DFT results

Crystal	Symmetry	Method	Result
BiCaFe2O6	R3	r2SCAN+U	J_s 0.093 T; spin polarization at E_F 49 %
Ca28Ga11	Imm2	DFT-r2SCAN	bulk modulus under hydrostatic loading 29.0 GPa
MgSbTe3Tl	P21/m	r2SCAN+rVV10	Tl 6s orbital occupancy per atom 1.9; normalized first moment of the occupied Tl 6s projected density of states about the VBM -4.89 eV; Tl 6p orbital occupancy per atom 1.1; Sb 5s orbital occupancy per atom 1.9; normalized first moment of the occupied Sb 5s projected density of states about the VBM -8.51 eV; Sb 5p orbital occupancy per atom 2.7
Ga3In2Zn	Cm	DFT-r2SCAN	formation energy 0.06 eV per atom
Se9Ta2	P-1	r2SCAN+rVV10	calculated lowest direct bandgap including spin-orbit interaction 0.74 eV
Pt2SrZr	P4/mmm	DFT-r2SCAN	bare plasma frequency ω_pl 4.55 eV; RMS Fermi velocity 5.80 ×10⁵ m/s; figure of merit ρ_0λ 14.9 ×10⁻¹⁶ Ω m²; minimum unscreened plasma frequency 3.62 eV; maximum plasma frequency 4.95 eV; resistivity scaling figure of merit ρλ for the best axis 13.6 ×10⁻¹⁶ Ω m²
La2Ni2Au	Cmmm	DFT-r2SCAN	compression modulus 79 GPa
Ba4FeO30Ta10	Imm2	r2SCAN+U	electron effective mass along the a axis 0.38 m0; effective electron mass in the b direction 0.46 m0
C2Hf6N3O	C2/m	DFT-r2SCAN	real part of the dielectric constant at a wavelength of 633 nm -14; ε_2 at 633 nm 8.4
Br8CaKPu2	P2/m	r2SCAN+U	spin polarisation of the current 100 %
Y4Co4In	C2/m	DFT-r2SCAN	largest local spin moment inside an integration sphere 1.40 μB
Y3Rh2Si4	C2/m	DFT-r2SCAN	formation energy -1.01 eV per atom
C11H13Cl2N3OPt	P-1	r2SCAN + SOC	SOC-induced valence-band spin splitting 0.00 meV; k-linear spin-splitting coefficient of the valence band 0.00 eV Å; conduction-band spin splitting Δ_c 0.00 meV; SOC-induced spin-splitting parameter α (conduction band) 0.00 eV Å
AuCsKP	P21/m	r2SCAN+rVV10	formation energy -0.57 eV per atom
HgK4O12Pu3	Im-3m	DFT-r2SCAN	J_s 0.23 T
BiTi7	I4/mmm	DFT-r2SCAN	N(E_F) with SOC 0.83 per eV per atom